Calculated properties

transition-state theory on rev-vdW-DF2//r2SCAN+rVV10 run on SiO2(101) (α-cristobalite, 4.9 single silanols/nm²), reaction O-Zr(NMe2)2(OH)* + H2O → O-Zr(NMe2)(OH)2* + HNMe2 (co-reactant's ligand exchange; following O-H* + Zr(NMe2)4 → O-Zr(NMe2)3* + HNMe2 and then O-Zr(NMe2)3* + H2O → O-Zr(NMe2)2(OH)* + HNMe2; the grafted Zr is bonded to one O and one OH of the surface), 1.63 nm² supercell (remark: r2SCAN+rVV10 missed its lab check on barriers; a barrierless path may exist; a lower path may exist) finished: log10 of the reaction rate per free site (s⁻¹) from the gas phase at 1 Torr and 400 °C = 5.0, log10 of the rate constant (s⁻¹) for reaction from the adsorbed state at 100 °C = 8.5, log10 of the rate constant (s⁻¹) for reaction from the adsorbed state at 200 °C = 9.4, log10 of the rate constant (s⁻¹) for reaction from the adsorbed state at 300 °C = 10.0, log10 of the rate constant (s⁻¹) for reaction from the adsorbed state at 400 °C = 10.5
transition-state theory on r2SCAN+rVV10 run on hydroxylated rutile SnO2(110) with 4.7 terminal and 4.7 bridging OH groups per nm², reaction OH* + H2O2 → OOH* + H2O (surface group's replacement), 1.29 nm² surface cell (remark: not checked against measurements; a lower path may exist; sensitive to the slab's thickness) finished: log10 of the reaction rate per free site in s⁻¹ from the gas at 1 Torr and 100 °C = -4.5, log10 of the reaction rate per free site in s⁻¹ from the gas at 1 Torr and 200 °C = -3.3, log10 of the reaction rate per free site in s⁻¹ from the gas at 1 Torr and 300 °C = -2.5, log10 of the reaction rate per free site in s⁻¹ from the gas at 1 Torr and 400 °C = -2.0, log10 of the rate constant in s⁻¹ from the adsorbed state at 100 °C = -1.2, log10 of the rate constant in s⁻¹ from the adsorbed state at 200 °C = 1.6
transition-state theory on HSE06-D3(BJ)//r2SCAN+rVV10 run on amorphous Si3N4 with 4.3 F and 4.3 NH per nm², etch step (*N)2(*NH)SiF + H2O(g) → (*N)2SiF(OH)···*NH2 (H2O adding across the Si-N back bond (to *NH)), at the Si that starts bonded to F at 1.59, N at 1.69, N at 1.80 and N at 1.84 Å, 1.16 nm² cell (remark: r2SCAN+rVV10 missed its lab check on barriers; its edge-sharing tetrahedra may be unusually reactive; one patch of a glass that a learned potential made; one site of one small amorphous model; the surface is metastable, as it has a lower form) finished: log10 of the reaction rate per free site in s⁻¹ from the gas phase at 1 Torr and 25 °C = -21.8, log10 of the reaction rate per free site in s⁻¹ from the gas phase at 1 Torr and 250 °C = -11.7, log10 of the reaction rate per free site in s⁻¹ from the gas phase at 1 Torr and 600 °C = -6.3, log10 of the rate constant in s⁻¹ for reaction from the adsorbed state at 25 °C = -20.5, log10 of the rate constant in s⁻¹ for reaction from the adsorbed state at 250 °C = -6.6, log10 of the rate constant in s⁻¹ for reaction from the adsorbed state at 600 °C = 0.8
transition-state theory on HSE06-D3(BJ)//r2SCAN+rVV10 run on Si0.5Ge0.5(100)-(2×1), with one Cl on each dimer atom, etch step (*Ge)GeCl3 + HCl(g) → *GeH + GeCl4(g) (HCl breaking the last Ge-Ge back bond; once the site has reacted with 2 Cl2), at the Ge that starts bonded to Cl at 2.17, Cl at 2.17, Cl at 2.18 and Ge at 2.57 Å, whose 2.57 Å bond breaks, 1.22 nm² cell (remark: r2SCAN+rVV10 missed its lab check on barriers; includes the strain of a crowded layer; one random arrangement of the alloy) finished: log10 of the reaction rate per free site in s⁻¹ from the gas phase at 1 Torr and 25 °C = -6.0, log10 of the reaction rate per free site in s⁻¹ from the gas phase at 1 Torr and 250 °C = -1.7, log10 of the reaction rate per free site in s⁻¹ from the gas phase at 1 Torr and 600 °C = 0.8, log10 of the rate constant in s⁻¹ for reaction from the adsorbed state at 25 °C = -0.7, log10 of the rate constant in s⁻¹ for reaction from the adsorbed state at 250 °C = 4.9
transition-state theory on r2SCAN+rVV10 run on H-capped 4H-SiC(000-1), reaction NH2(g) + H* → NH3(g) (abstraction by a radical) at a surface C atom, 0.98 nm² supercell (remark: this method missed its lab check on barriers) finished: log10 of the reaction rate per free site (s⁻¹) from the gas phase at 1 Torr and 1100 °C = 4.7, log10 of the reaction rate per free site (s⁻¹) from the gas phase at 1 Torr and 1350 °C = 4.8
transition-state theory on HSE06-D3(BJ)//r2SCAN+rVV10 run on amorphous GaF3, ligand transfer F* + SiCl4 → Cl* + SiFCl3, which hands Cl to a top Ga atom (originally bonded to 5 F), 1.39 nm² cell (remark: r2SCAN+rVV10 missed its lab check on barriers; one site of one small amorphous model) finished: log10 of the reaction rate per free site (s⁻¹) from the gas at 1 Torr and 150 °C = 0.4, log10 of the reaction rate per free site (s⁻¹) from the gas at 1 Torr and 250 °C = 0.5, log10 of the reaction rate per free site (s⁻¹) from the gas at 1 Torr and 350 °C = 0.5, log10 of the rate constant (s⁻¹) from the adsorbed state at 150 °C = 5.1, log10 of the rate constant (s⁻¹) from the adsorbed state at 250 °C = 6.3, log10 of the rate constant (s⁻¹) from the adsorbed state at 350 °C = 7.1
transition-state theory on r2SCAN+rVV10 run on hydroxylated α-Al2O3 substrate, (0001) face, bridging OH site density 15.3 nm⁻², reaction O-AlMe2* + N2O → O-AlMe(OMe)* + N2 (oxidant's insertion; following O-H* + AlMe3 → O-AlMe2* + CH4; the grafted Al is bonded to one O and one OH of the surface), 1.37 nm² surface cell (remark: not checked against measurements) finished: log10 of the reaction rate per free site in s⁻¹ from the gas at 1 Torr and 100 °C = -12.7, log10 of the reaction rate per free site in s⁻¹ from the gas at 1 Torr and 200 °C = -9.5, log10 of the reaction rate per free site in s⁻¹ from the gas at 1 Torr and 300 °C = -7.4, log10 of the reaction rate per free site in s⁻¹ from the gas at 1 Torr and 400 °C = -5.8, log10 of the rate constant in s⁻¹ from the adsorbed state at 100 °C = -7.5, log10 of the rate constant in s⁻¹ from the adsorbed state at 200 °C = -3.4
transition-state theory on r2SCAN+rVV10 run on (2×1) Si(100) with one hydrogen atom chemisorbed on each atom of the surface dimers, etch step (*Si)2(*SiH)Si• + CHF3(g) → (*Si)2(*SiH)SiF + CHF2(g) (the dangling bond taking F from CHF3), 1.18 nm² surface cell (remark: this method missed its lab check on barriers; semilocal DFT tends to lower or remove radicals' barriers) finished: log10 of the reaction rate per free site in s⁻¹ from the gas phase at 1 Torr and 25 °C = -13.7, log10 of the reaction rate per free site in s⁻¹ from the gas phase at 1 Torr and 250 °C = -6.5, log10 of the reaction rate per free site in s⁻¹ from the gas phase at 1 Torr and 600 °C = -2.4, log10 of the rate constant in s⁻¹ for reaction from the adsorbed state at 25 °C = -6.1, log10 of the rate constant in s⁻¹ for reaction from the adsorbed state at 250 °C = 2.1
transition-state theory on ωB97M-V//r2SCAN+rVV10 with a CCSD(T) cluster correction run on Ge(100)-(2×1), with one SH and one H on each dimer, and every SH on the same side of the row, reaction S-H* + Si2Cl6 → S-Si(SiCl3)Cl2* + HCl (first ligand exchange; SiCl3 = trichlorosilyl), 1.28 nm² cell (remark: r2SCAN+rVV10 missed its lab check on barriers) finished: log10 of the reaction rate per free site in s⁻¹ from the gas at 1 Torr and 100 °C = -8.1, log10 of the reaction rate per free site in s⁻¹ from the gas at 1 Torr and 200 °C = -6.5, log10 of the reaction rate per free site in s⁻¹ from the gas at 1 Torr and 300 °C = -5.4, log10 of the reaction rate per free site in s⁻¹ from the gas at 1 Torr and 400 °C = -4.6, log10 of the rate constant in s⁻¹ from the adsorbed state at 100 °C = -1.5, log10 of the rate constant in s⁻¹ from the adsorbed state at 200 °C = 1.3
transition-state theory on ωB97M-V//r2SCAN+rVV10 run on otherwise clean InP(111)A-2×2, reaction AsH3(g) + CH3* → AsH2* + CH4(g) (exchange with a surface group; the molecule's H atom bonds to the surface group's C atom, and the rest of the molecule stays on the surface) at a surface In atom, a neighbouring P bears H, 1.80 nm² cell (remark: not checked against measurements) finished: log10 of the reaction rate per free site in s⁻¹ from the gas at 1 Torr and 400 °C = -2.7, log10 of the reaction rate per free site in s⁻¹ from the gas at 1 Torr and 550 °C = -1.8, log10 of the reaction rate per free site in s⁻¹ from the gas at 1 Torr and 700 °C = -1.2, log10 of the rate constant in s⁻¹ from the adsorbed state at 400 °C = 3.9, log10 of the rate constant in s⁻¹ from the adsorbed state at 550 °C = 5.2, log10 of the rate constant in s⁻¹ from the adsorbed state at 700 °C = 6.2
transition-state theory on RPBE//r2SCAN+rVV10 run on otherwise clean GaP(001) with the 2×4 mixed-dimer reconstruction, reaction H2(g) + Cl* → H* + HCl(g) (exchange with a surface group; the molecule's H atom bonds to the surface group's Cl atom, and the rest of the molecule stays on the surface) at a surface Ga atom, H on an adjacent P atom, 2.36 nm² surface cell (remark: not checked against measurements) finished: log10 of the reaction rate per free site (s⁻¹) from the gas phase at 1 Torr and 400 °C = -7.5, log10 of the reaction rate per free site (s⁻¹) from the gas phase at 1 Torr and 550 °C = -5.5, log10 of the reaction rate per free site (s⁻¹) from the gas phase at 1 Torr and 700 °C = -4.1
transition-state theory on ωB97M-V//r2SCAN+rVV10 run on monoclinic HfO2(-111) with hydroxyl coverages of 2.3 OH/nm² (terminal) and 2.3 OH/nm² (bridging), reaction O-Ta(NtBu)(NEt2)2* + H2O → O-Ta(NtBu)(NEt2)(OH)* + HNEt2 (co-reactant's ligand exchange; following O-H* + Ta(NtBu)(NEt2)3 → O-Ta(NtBu)(NEt2)2* + HNEt2; the grafted Ta is bonded to two O of the surface), 1.31 nm² surface cell (remark: r2SCAN+rVV10 missed its lab check on barriers; a higher saddle may lie on the way; the barrier may be largely the molecule's release from another site) finished: log10 of the reaction rate per free site in s⁻¹ from the gas at 1 Torr and 300 °C = 1.8, log10 of the reaction rate per free site in s⁻¹ from the gas at 1 Torr and 400 °C = 1.8, log10 of the rate constant in s⁻¹ from the adsorbed state at 100 °C = -2.8, log10 of the rate constant in s⁻¹ from the adsorbed state at 200 °C = 0.5, log10 of the rate constant in s⁻¹ from the adsorbed state at 300 °C = 2.6, log10 of the rate constant in s⁻¹ from the adsorbed state at 400 °C = 4.1
transition-state theory on r2SCAN+rVV10 run on GaAs(110), with one OH on each top Ga and one H on each top As, reaction O-H* + InMe3 → O-InMe2* + CH4 (first ligand exchange), 1.35 nm² cell (remark: this method missed its lab check on barriers) finished: log10 of the reaction rate per free site in s⁻¹ from the gas at 1 Torr and 100 °C = 4.4, log10 of the reaction rate per free site in s⁻¹ from the gas at 1 Torr and 200 °C = 3.2, log10 of the reaction rate per free site in s⁻¹ from the gas at 1 Torr and 300 °C = 2.4, log10 of the reaction rate per free site in s⁻¹ from the gas at 1 Torr and 400 °C = 1.8, log10 of the rate constant in s⁻¹ from the adsorbed state at 100 °C = 4.7, log10 of the rate constant in s⁻¹ from the adsorbed state at 200 °C = 6.4
transition-state theory on RPBE//r2SCAN+rVV10 run on clean α-MoO3(010), ligand transfer O* + WOF4 → O-WOF3* + F*, which hands F to a top Mo atom (originally bonded to 6 O), 1.29 nm² surface cell (remark: not checked against measurements; a higher saddle may lie on the way; a lower path may exist; the slab may be too thin) finished: log10 of the reaction rate per free site (s⁻¹) from the gas at 1 Torr and 150 °C = -21.8, log10 of the reaction rate per free site (s⁻¹) from the gas at 1 Torr and 250 °C = -17.6, log10 of the reaction rate per free site (s⁻¹) from the gas at 1 Torr and 350 °C = -14.8
transition-state theory on HSE06-D3(BJ)//r2SCAN+rVV10 run on otherwise unpassivated InN(11-20) surface, reaction NH3(g) + C2H5* → NH2* + C2H6(g) (exchange with a surface group; the molecule's H atom bonds to the surface group's C atom, and the rest of the molecule stays on the surface) at a surface In atom, H on an adjacent N, 1.40 nm² surface cell (remark: not checked against measurements; the barrier may be largely the molecule's release from another site) finished: log10 of the reaction rate per free site in s⁻¹ from the gas at 1 Torr and 550 °C = 1.2, log10 of the reaction rate per free site in s⁻¹ from the gas at 1 Torr and 700 °C = 1.4, log10 of the rate constant in s⁻¹ from the adsorbed state at 400 °C = 0.2, log10 of the rate constant in s⁻¹ from the adsorbed state at 550 °C = 2.6, log10 of the rate constant in s⁻¹ from the adsorbed state at 700 °C = 4.3